Simulation summary

unsupported (100) slab of rutile GeO2 (space group P42/mnm) containing 6 cation layers, 2×2 supercell, 3 H2O adsorbed on each surface per 51 Å² cell by r²SCAN+rVV10 (remark: not checked against measurements) -> energy relative to bulk rutile (P42/mnm) and isolated H2O at 0 K 58.9 meV per cation